{"compound": "tetragonal Sr2SnO4 (strontium orthostannate)", "space_group": "P4_2/ncm, #138", "method": "r2SCAN", "electron density-of-states effective mass [mₑ]": 0.40, "conduction band effective density of states N_c at 300 K [cm^-3]": 6.5e+18, "energy separation to the next conduction band [eV]": 0.55, "hole mass [mₑ]": 5.0, "DOS effective mass m*_DOS (holes) [mₑ]": 5.4, "hole effective density of states (Nv) at 300 K [cm^-3]": 3.1e+20}
{"compound": "cubic IrScTe", "space_group": "F-43m, #216", "method": "r2SCAN", "modulus of elasticity in shear [GPa]": 61.4, "Young modulus [GPa]": 160, "Poisson's ratio ν": 0.30, "density ρ [g/cm3]": 9.68, "bulk modulus under hydrostatic loading [GPa]": 133, "A_U": 0.01}
{"compound": "rhombohedral GaRu4Ti3", "space_group": "R-3m, #166", "method": "r2SCAN", "V_zz at the Ga nucleus [×10²¹ V/m²]": -0.05, "quadrupole asymmetry parameter for gallium": 0.00, "magnitude of e²qQ/h at the Ga site [MHz]": 0.197, "frequency of the uppermost Ga NQR line [MHz]": 0.099}
{"compound": "K3CdO", "space_group": "Cm", "method": "r2SCAN+rVV10", "distance between the nearest cadmium and oxygen atoms [Å]": 2.20, "distance between the nearest potassium and oxygen atoms [Å]": 2.51, "shortest Cd–Cd bond length [Å]": 3.03}
{"compound": "tetragonal Rh6MoTa", "space_group": "P4/mmm, #123", "method": "r2SCAN", "⟨q_Bader⟩(Ta) [e]": 1.58, "⟨q_Bader⟩(Mo) [e]": 1.04, "⟨q_Bader⟩(Rh) [e]": -0.44}
{"compound": "monoclinic PdNiLa3", "space_group": "P2_1/m, #11", "method": "r2SCAN", "imaginary part of the interband dielectric function at 3 eV": 10, "imaginary part of the interband dielectric function at 5 eV": 5.8}
{"compound": "tetragonal ScCuTeO6", "space_group": "P4_2nm, #102", "method": "r2SCAN", "net magnetization [μB/atom]": 0.00}
{"compound": "hexagonal Al4Nb5", "space_group": "P6_3/mcm, #193", "method": "r2SCAN", "C11 [GPa]": 299, "C12 [GPa]": 96.1, "C13 [GPa]": 80.3, "C33 [GPa]": 306, "C44 [GPa]": 46.0}